At the PW6B95-D3(BJ)//ωB97X-D3(BJ) level, the gas-phase silylation Pt(acac)2 + Si2H6 → Pt(SiH3)(acac) + SiH3OC(CH3)(CHC(CH3)(O)) (acac: acetylacetonate) (remark: not checked against measurements; a species has a lower, rearranged form) shows a reaction enthalpy at 298 K of 58.6 kJ/mol.

At the HSE06 level, the N-Al pair (N_{O}–Al_{Si}) in low quartz (SiO2) (charge +1, spin 1/2, about C1 symmetry, nucleus: Al with 3 O at 1.66 to 1.95 Å and 1 N at 1.92 Å, part of the defect, 1.92 Å from the atom with the most spin) shows a quadrupole coupling eQVzz/h of ²⁷Al of -18.0 MHz, a field-gradient asymmetry η of 0.59, a net spin on the atom (in its Voronoi cell) of -0.001 electrons, a net s spin on the atom (in its PAW sphere) of -0.003 electrons, a net p spin on the atom (in its PAW sphere) of -0.003 electrons and a net d spin on the atom (in its PAW sphere) of 0.001 electrons.

According to r2SCAN-D4/SMD//B3LYP-D4 with no outer waters, the aqueous conversion of [ZrCl3(H2O)4]⁺ (pentagonal bipyramidal, singlet) to [ZrCl3(H2O)5]⁺ (dodecahedral, singlet) (water in the balanced reaction taken as liquid) (remark: not checked against measurements) has a standard Gibbs energy change at 25 °C of 10.0 kJ/mol.

At the r2SCAN level, an O atom (bonded to 3 In and 1 Zn; 3.38 Å from the defect) at an O vacancy holding two H (charge 0; as two H on metals; the missing O was bonded to 4 In; nearest metals In at 2.2 Å, In at 2.2 Å, In at 2.2 Å, In at 2.3 Å and In at 3.7 Å) in a-InGaZnO (In:Ga:Zn = 4:1:1) (remark: not checked against measurements; a learned potential made the glass; includes a lasting rearrangement of the glass; with the core hole its sign may differ) shows an initial-state O 1s binding-energy shift (relative to its element's mean in the defect-free film) of 0.52 eV and an initial-state O 1s binding-energy shift (relative to the same atom without the defect) of 0.13 eV.

At the rev-vdW-DF2 level, the reaction RuO(dmbd)* → RuO* + dmbd* on Ru(0001) (dmbd: 2,3-dimethylbutadiene) (remark: the barrier may be too low, as DFT didn't follow the whole path; DFT didn't follow the whole path; an earlier saddle may be higher) shows a Ru-C distance in the transition state (breaking bond) of 2.82 Å, a magnitude of the transition state's imaginary frequency (rigid slab) of 119 cm-1, a net Bader charge on the adsorbate in the transition state of -0.98 e and a zero-point correction to the forward barrier of -0.13 eV.

At the optB88-vdW//r2SCAN+rVV10 level, MoO2Cl2 adsorbed on amorphous Ta2O5 with 4.7 OH/nm² (slab cell with a surface area of 1.27 nm²) (remark: not checked against measurements; includes a surface proton's move; one patch of a glass that a learned potential made; the slab has a lower form) shows a molecular adsorption energy (negative if bound) of -1.67 eV.

At the r2SCAN level, an O atom (bonded to 4 In; 2.94 Å from the defect) at an O vacancy holding one H (charge -1; as H on metal; the missing O was bonded to 3 In; nearest metals In at 2.1 Å, In at 2.2 Å, In at 2.4 Å, Ga at 2.9 Å and In at 3.5 Å) in a-InGaZnO (In:Ga:Zn = 10:1:1) (remark: not checked against measurements; a learned potential made the glass; it may ionize in a larger cell; metals trap two of the electrons, and in HSE06 such forms are almost never as stable as charge +1; includes a lasting rearrangement of the glass; without the cell's charged background, about 0.2 eV higher per unit of positive charge; with the core hole its sign may differ) shows an initial-state O 1s binding-energy shift (relative to its element's mean in the defect-free film) of 0.05 eV and an initial-state O 1s binding-energy shift (relative to the same atom without the defect) of 0.10 eV.

According to r2SCAN+rVV10, a surface Mo atom (bonded to H, O and 10 Mo, and to O of the adsorbate; 1.1 Å below the adsorbate-free surface's top heavy atom) beside reacted acetylacetone (enol) (split into C5H7O2 (on Mo) and H (on Mo)) on Mo(110), with half a layer of O in threefold hollows (2×1) (coverage 0.89 per nm²) (remark: other products may be lower) has a bond length Mo-H of 2.07 Å, a bond length Mo-O of 2.08 Å, a shortest bond length Mo-Mo of 2.69 Å, a longest bond length Mo-Mo of 3.20 Å and a bond length Mo-O (to the adsorbate) of 2.17 Å.

At the non-spin-polarized r2SCAN+rVV10//rev-vdW-DF2 level, the reaction CH2NH2* → CH2* + NH2* on θ-CuAl2(001) (remark: the same calculation in rev-vdW-DF2 missed its lab check; these minima needn't be the lowest) shows a forward barrier from the local minimum just before the transition state of 1.264 eV and a reverse barrier from the local minimum just after the transition state of 2.393 eV.

According to r2SCAN-D4//PBE0-D3(BJ), the gas-phase reaction AlH2(tBu) → AlH3 + Me2C=CH2 (remark: the same calculation in ωB97M-V missed its lab check) has an activation enthalpy at 298 K (one step) of 95.0 kJ/mol.

According to RPBE//rev-vdW-DF2, dissociation of adsorbed SiCl3CH3 into SiCl2CH3* and Cl* on Si-terminated CoSi2(111) (remark: the reactant is unbound in this method, so this means little) has an activation barrier from the adsorbed reactant of 1.40 eV.

According to HSE06, S substitutional at the O site of freestanding single-layer SnO (remark: the defect holds the carrier little better than the perfect sheet does; a charge is only barely stable; such values missed their lab check) has a transition level above valence band (+1/0) of 0.11 eV, a transition level below conduction band (+1/0) of 3.88 eV and a transition level relative to the vacuum level (+1/0) of -5.99 eV.

At the rev-vdW-DF2 level, monolayer MoS2 capped with two WS2 layers in an overall AbA CaC AbA registry (stacking listed bottom to top, anions in uppercase, layers strained to a common in-plane lattice constant) (remark: not checked against measurements) shows a spacing between the facing atomic planes of layers 1 and 2 (from the bottom) of 3.032 Å and a spacing between the facing atomic planes of layers 2 and 3 (from the bottom) of 3.050 Å.

At the HSE06//r2SCAN+rVV10 level, the clean InP(110) surface after uptake of 8.2 Cl atoms/nm² (A = 1.47 nm² per surface cell) (remark: a rebuilt layer, which a real surface needn't reach; r2SCAN+rVV10 missed its lab check on level shifts) shows a highest occupied level of the slab's upper half (relative to vacuum) of -7.00 eV and a lowest unoccupied level of the slab's upper half (relative to vacuum) of -5.42 eV.

At the transition-state theory on ωB97M-V//PBE0-D3(BJ) level, the gas-phase reaction TaF4(NHtBu) → TaF4(NH2) + Me2C=CH2 (remark: not checked against measurements) shows a log10 of the high-pressure rate constant in s⁻¹ (200 °C) of -10.9, a log10 of the high-pressure rate constant in s⁻¹ (300 °C) of -6.5 and a log10 of the high-pressure rate constant in s⁻¹ (400 °C) of -3.3.

According to HSE06 on r2SCAN geometries, an O atom (of a hydroxyl; neighbours Ga at 1.93 Å (which has 4 O), Ga at 1.95 Å (5 O); H at 0.978 Å; 0.98 Å from the defect) at interstitial H (charge +1; as a hydroxyl; nearest metals Ga at 2.4 Å, Ga at 2.5 Å, Zn at 2.7 Å, Ga at 3.0 Å and Ga at 3.1 Å) in InGaZnO4 in the amorphous phase (remark: such values missed their lab check; a learned potential made the glass) has a quadrupole coupling C_Q of ¹⁷O of 6.50 MHz and a field-gradient asymmetry η of 0.77.

At the r2SCAN+rVV10//rev-vdW-DF2 level, the reaction Rh(acac)(CO)2(g) + Al(CH3)3(g) → RhAl(s) + CH3CCC(CH3)O(g) + C2H2(g) + 3 CO(g) + 4 H2(g) (acac: acetylacetonate) (remark: this method missed its lab check, putting depositions too far uphill) shows an electronic reaction energy of 6.96 eV, a reaction free energy with each gas at 1 bar (200 °C) of 1.57 eV, a reaction free energy with each gas at 1 bar (300 °C) of 0.65 eV and a reaction free energy with each gas at 1 bar (400 °C) of -0.28 eV.

At the r2SCAN level, a Si vacancy (V_{Si}) in tetragonal HfSiO4 (space group I4_1/amd) (overall spin moment 4 μB when the defect charge is +2, 3 μB when it is +1, metastable arrangement when it is +1) (remark: the same atoms are lower as another defect; one vibration describes it poorly; from an extrapolated curve; such barriers missed their lab check, and real ones can be far lower) shows a classical capture barrier from the configuration-coordinate curves (hole capture at charge +1) of 0.35 eV and a Marcus capture barrier (hole capture at charge +1) of 0.20 eV.

At the HSE06 on r2SCAN+rVV10 geometries level, antipolar orthorhombic ZrO2 (Pbca) with 6.25 cat.% Y, 6.25 cat.% Sc and charge-compensating oxygen vacancies (3.12% of O sites) (unstressed, disorder represented by a single Zr28Y2Sc2O62 quasirandom cell) (remark: not checked against measurements; a more distorted form of the stress-free polar phase is lower) shows an energy relative to the polar Pca21 phase of -1.7 meV per formula unit.

At the PBE0-D3(BJ)//ωB97X-D3(BJ) level, the gas-phase dissociation AlMe(SiMe3) → Al(SiMe3) + CH3 (remark: not checked against measurements) shows a bond dissociation energy at 0 K of 2.32 eV.

At the r2SCAN + T-matrix and Boltzmann transport level, Cu on the In site (Cu_{In}) in cubic In2O3 (In site with S6 symmetry, neutral charge state, 2 unpaired electrons, defect concentration 1×10²⁰ cm⁻³) (remark: this method missed its lab check; leaves out scattering by the defect's spin or reorientation) shows a lattice thermal conductivity at 300 K (with only the defect's mass change) of 13.1 W/(m K) and a lattice thermal conductivity at 300 K (with only the defect's force-constant change) of 13.0 W/(m K).

At the LAK on r2SCAN geometries level, a metal with a share of the trapped electrons at an O vacancy (charge 0) in a-InZnO (In:Zn = 1:2) (remark: such values missed their lab check, which had only other elements; a learned potential made the glass; some sites may ionize in a larger cell; some sites aren't minima in HSE06; some sites include a lasting rearrangement of the glass) shows a size of the quadrupole coupling C_Q of ¹¹⁵In (mean over 10 sites where that is In) of 252 MHz, a size of the quadrupole coupling C_Q of ¹¹⁵In (lowest of 10 sites where that is In) of 61 MHz, a size of the quadrupole coupling C_Q of ¹¹⁵In (highest of 10 sites where that is In) of 469 MHz, a scatter (1σ) of the size of the quadrupole coupling C_Q of ¹¹⁵In (over 10 sites where that is In) of 116 MHz, a size of the quadrupole coupling C_Q of ¹¹⁵In (mean over the 4 sites where it's bonded to 3 O) of 332 MHz and a size of the quadrupole coupling C_Q of ¹¹⁵In (mean over the 3 sites where it's bonded to 4 O) of 243 MHz.

At the PBE0-D3(BJ)//ωB97X-D3(BJ) level, gas-phase dissociative attachment (e + SnCl2(OH)2 → OH⁻ + SnCl2(OH)) (remark: not checked against measurements) shows a thermochemical threshold energy at 0 K of 1.91 eV.

At the r2SCAN-D4//ωB97X-D3(BJ) level, the process SnH2(OH)(g) + e⁻ → SnH(OH)(g) + H⁺(g) + 2e⁻ (remark: not checked against measurements) shows a thermochemical threshold energy at 0 K of 15.22 eV.